DFT results

Within r²SCAN, AcZnAl3 (space group I4mm) is found to have an interband ε2 (0.5 eV) of 73, an interband ε2 (0.75 eV) of 42, an interband ε2 (1 eV) of 39, an interband ε2 (1.25 eV) of 38, an interband ε2 (1.5 eV) of 30 and an interband ε2 (2 eV) of 30.
Within r²SCAN, Pd4CuSb (space group C2/m) is found to have an interband ε2 (0.5 eV) of 85, an interband ε2 (0.75 eV) of 46, an interband ε2 (1 eV) of 34, an interband ε2 (1.25 eV) of 27, an interband ε2 (1.5 eV) of 20 and an interband ε2 (2 eV) of 15.
Within r²SCAN, Ca2Cu3Ga6 (space group P-62m) is found to have an interband ε2 (0.5 eV) of 44, an interband ε2 (0.75 eV) of 61, an interband ε2 (1 eV) of 72, an interband ε2 (1.25 eV) of 52, an interband ε2 (1.5 eV) of 27 and an interband ε2 (2 eV) of 19.
Within r2SCAN+rVV10, La6AsSe3S2 (space group C2/m) is found to have an interband ε2 (0.5 eV) of 55, an interband ε2 (0.75 eV) of 15, an interband ε2 (1 eV) of 5.5, an interband ε2 (1.25 eV) of 2.8, an interband ε2 (1.5 eV) of 1.9 and an interband ε2 (2 eV) of 1.7.
Within r²SCAN, CaIrB (space group P-6m2) is found to have an interband ε2 (0.5 eV) of 103, an interband ε2 (0.75 eV) of 18, an interband ε2 (1 eV) of 6.2, an interband ε2 (1.25 eV) of 3.2, an interband ε2 (1.5 eV) of 2.1 and an interband ε2 (2 eV) of 6.1.
LaAg2Al (space group Pnma) was studied in r²SCAN, where its interband ε2 (0.5 eV) equals 62, its interband ε2 (0.75 eV) equals 50, its interband ε2 (1 eV) equals 44, its interband ε2 (1.25 eV) equals 34, its interband ε2 (1.5 eV) equals 30 and its interband ε2 (2 eV) equals 19.
SnNb6S8 (space group P-3) was studied in r²SCAN, where its interband ε2 (0.5 eV) equals 22, its interband ε2 (0.75 eV) equals 13, its interband ε2 (1 eV) equals 12, its interband ε2 (1.25 eV) equals 14, its interband ε2 (1.5 eV) equals 16 and its interband ε2 (2 eV) equals 16.
Within r²SCAN, PtGa2Al8 (space group C2/m) is found to have an interband ε2 (3 eV) of 16 and an interband ε2 (5 eV) of 3.8.
Within r²SCAN, SrPd2SnBi (space group P4/nmm) is found to have an interband ε2 (0.5 eV) of 47, an interband ε2 (0.75 eV) of 35, an interband ε2 (1 eV) of 23, an interband ε2 (1.25 eV) of 21, an interband ε2 (1.5 eV) of 19 and an interband ε2 (2 eV) of 7.8.
Within r²SCAN, Y2MnAuC (space group P4/mmm) is found to have an interband ε2 (0.5 eV) of 45, an interband ε2 (0.75 eV) of 27, an interband ε2 (1 eV) of 22, an interband ε2 (1.25 eV) of 17, an interband ε2 (1.5 eV) of 15 and an interband ε2 (2 eV) of 13.
DyRu2SiC (space group Cmcm) was studied in r²SCAN, where its interband ε2 (3 eV) equals 16 and its interband ε2 (5 eV) equals 8.6.
Within r²SCAN, SmCuSb2 (space group P4/nmm) is found to have an interband ε2 (0.5 eV) of 22, an interband ε2 (0.75 eV) of 21, an interband ε2 (1 eV) of 18, an interband ε2 (1.25 eV) of 15, an interband ε2 (1.5 eV) of 15 and an interband ε2 (2 eV) of 16.
Within r²SCAN, La3MgZn8 (space group R3m) is found to have an interband ε2 (0.5 eV) of 118, an interband ε2 (0.75 eV) of 92, an interband ε2 (1 eV) of 60, an interband ε2 (1.25 eV) of 47, an interband ε2 (1.5 eV) of 39 and an interband ε2 (2 eV) of 24.
Ba2PdZn3 (space group Fmmm) was studied in r²SCAN, where its interband ε2 (0.5 eV) equals 56, its interband ε2 (0.75 eV) equals 41, its interband ε2 (1 eV) equals 31, its interband ε2 (1.25 eV) equals 25, its interband ε2 (1.5 eV) equals 19 and its interband ε2 (2 eV) equals 9.8.
InP3 (space group R-3m) was studied in r²SCAN, where its interband ε2 (3 eV) equals 15 and its interband ε2 (5 eV) equals 16.
SrLaRh2N2 (space group P-4m2) was studied in r²SCAN, where its interband ε2 (3 eV) equals 6.7 and its interband ε2 (5 eV) equals 5.0.